Simulation summary

According to PBE+D3(BJ), Sb2AsClBr2 [No. 31] has an atomic volume of 27.6 Å^3/atom.

At the PET-MAD-S 1.6 (machine-learned potential) level, CdMg3SeTe2S [No. 25] shows an incompressibility of 43 GPa.

According to PBE+D3, Al6SiGe [No. 187] has a DOS near E_F (about ±0.4 eV) of 0.433 states/eV per atom.

At the GGA-PBE level, the (010) surface of RbBSe3 [P21/c] (12.3 Å film) shows a valence band maximum below the vacuum level of 3.77 eV.

According to MS2, NbSi3C4 [No. 156] has a DOS near E_F (about ±0.4 eV) of 0.241 states/eV per atom.

At the HSE06@PBE level, Ba3GeO5 [No. 140] shows a calculated energy band gap of 4.56 eV.

According to PBE+D3(BJ), the (001) surface of Cd2P3I [C2/c] (3.7 Å film) (remark: doubtful: it includes the strain energy of another functional's geometry) has a γ_surf of 0.59 J/m².

At the HSE06+D3(BJ)-ATM level, a Sn_Sc center in ScGaO3 [No. 161] (25% Sn doping) (remark: doubtful) shows a total spin moment m_s of the cell of 1 μ_B.

At the B3LYP level, the (010) surface of wolframite-type ScTaO4 [P2/c] (11.3 Å film) shows a calculated smallest direct gap of 5.964 eV.

According to r²SCAN, a neutral Bi_Ni center in NiAs-type NiBi (32-site supercell, μ_Ni at the Ni-rich limit) has an E_f of 2.40 eV.

According to LAK, CoIrPdNi5Si8 [No. 6] has a DOS near E_F (about ±0.4 eV) of 0.262 states/eV per atom.

According to GGA-PBE, a two-dimensional (2D) nanosheet of HfSeTe [No. 156] (thickness of 3 layers) has a DOS near E_F (about ±0.2 eV) of 0.217 states/eV per atom.